We ran derived from AMSET without the carriers' screening of phonons (r2SCAN's bands fitted to HSE06's, with spin-orbit coupling), and from the phonons' Boltzmann equation (r2SCAN) on Cu2InAlS4 (I-4) and found that its peak p-type ZT at 900 K with the lattice thermal conductivity scaled from 300 K is 0.777.